At the PBEsol level, Sc substituting for Ni in NiAl2O4 (I41/amd) (1 in 4) shows a lattice constant a of 5.807 Å, a lattice constant c of 7.946 Å, a mean distance from the doped site to its 4 nearest neighbours of 1.969 Å and a change in volume per atom of 2.017 %.